Simulation summary

r²SCAN on HSE06 geometries run on monoclinic hafnium(IV) oxide, Ba atom occupying a Hf lattice site neighboring a W atom occupying a Hf lattice site (BaHf–WHf), charge -1, spin 1/2, about C1 symmetry, nucleus: Hf with 7 O at 2.06 to 2.19 Å, 3.24 Å from the atom with the most spin (remark: hardly checked against measurements for such a metal; the isotropic part lacks core polarization) finished: isotropic component of the ¹⁷⁷Hf hyperfine tensor = 35.8 MHz, ¹⁷⁷Hf anisotropic hyperfine parameter b (A∥ = a + 2b) = 1.16 MHz
r²SCAN+rVV10 run on SiO2(101) (α-cristobalite, 4.9 single silanols/nm²), band of the Hf-O stretch of OH bonded to Hf (the 3rd highest in wavenumber of 3 such; one mode per cell) at the reacting site after the step O-Hf(C5H5)(OH)2* + H2O → O-Hf(OH)3* + CpH (earlier: HfCp(NMe2)3 binds at O-H and loses NMe2 as HNMe2, then H2O replaces the grafted group's NMe2 with OH, releasing HNMe2 (twice)), in-plane cell area of 1.6 nm² (remark: not checked against measurements; the product may have lower forms; less sure, as it couples to atoms that were held) finished: I_IR per cell (E ⊥ surface) = 2.5 km/mol